Computed values

When Mo at the Ga position in monoclinic Ga2O3 (charge 0, spin 3/2, on the Ga site with 6 O at a mean 2.00 Å, about Cs symmetry, nucleus: Ga with 6 O at 1.93 to 2.09 Å, 3.12 Å from the atom with the most spin, mean of 2 alike) is calculated with DD-PBE0 on HSE06 geometries, the e²qQ/h for ⁶⁹Ga is 12.1 MHz and the Voronoi spin population of the atom is 0.006 electrons. We ran r2SCAN+rVV10 on the etch step CF4(g) → CF3 (on 1 O and 1 Zr) + F (on 2 Zr) (CF4 breaking its C-F bond) on pristine monoclinic ZrO2(001) (cell area 1.07 nm²) (remark: not checked against measurements; the surface is metastable, as it has a lower form) and found that its adsorption energy E_ads before reaction (negative = exothermic) is -0.37 eV and its ΔE_rxn from isolated reactants to product is -3.19 eV. We ran r2SCAN on HSE06 geometries on Re at the Al position in alpha-Al2O3 (charge +2, spin 1, about C1 symmetry, nucleus: Al with 6 O at 1.84 to 1.96 Å, 3.33 Å from the atom with the most spin, the higher in axial coupling's size of 2 such) and found that its ²⁷Al CQ is -1.81 MHz and its Voronoi spin population of the atom is 0.007 electrons. We ran r2SCAN on HSE06 geometries on O at the N position paired with S at the N position in AlN (+1 charge state, S = 1/2, symmetry close to C1) (remark: this charge is never the stable one) and found that its total spin population on the Al atoms is 0.61 electrons, its total spin population on the N atoms is 0.29 electrons, its total spin population on the O atoms is 0.09 electrons and its total spin population on the S atoms is 0.00 electrons. When the reaction Sn-O + H2 → Sn-H + H-O of one molecule with one Sn-O bond in a-ZnSnO3 (one Sn–O bond (2.11 Å, chosen for a low saddle-point energy), Sn under attack 6-fold coordinated by O, leaving O shared by 1 Zn and 2 Sn at 116° and 133° to the bond) is calculated with r2SCAN+rVV10 (remark: a learned potential made the glass; reducing the cations instead may be far more favourable; the molecule falls apart with no barrier), the calculated Γ-point band gap of the product supercell is 1.27 eV. When polar Pca2₁ HfO2 with cation-site La and anion-site H fractions of 6.25% and 3.12% respectively (stress-free, one SQS (Hf30La2O62H2), homogeneous switching, polar layers become spacers and spacers become polar) is calculated with DFT (LDA) (remark: not checked against measurements), the ΔE(reversed − initial), same dopant site occupancy is 36.2 meV per formula unit and the Ps along c (ΔP/2) is 53.0 μC/cm2. When the dissociation of adsorbed CHCCHCHCHCCH into adsorbed CHCCHCHCHCC and H on Rh(100) is calculated with harmonic transition-state theory on optB88-vdW//rev-vdW-DF2 (remark: the same calculation in rev-vdW-DF2 missed its lab check on barriers), the log10 of the forward rate constant in s⁻¹ at 200 °C is 4.4, the log10 of the forward rate constant in s⁻¹ at 300 °C is 6.0, the log10 of the forward rate constant in s⁻¹ at 400 °C is 7.1 and the log₁₀(k_−1/s⁻¹), reverse step, per site with θ = 1 for each reacting adsorbate, T = 300 °C is 7.2. When a C atom (bonded to O and Cr, and to 3 Ru of the surface; one of 3 alike) of intact adsorbed Cr(CO)6 on Ru(0001) slab with an ordered (2×2) overlayer of O adatoms in threefold hcp positions (¼ monolayer) (surface coverage 0.99 nm⁻²) is calculated with PBEsol ΔSCF on r2SCAN+rVV10 geometries (remark: its lab check passed, but had no case like this; at best metastable, as a reacted form is lower), the BE(C 1s) relative to the Fermi edge with single-line experimental calibration is 285.59 eV.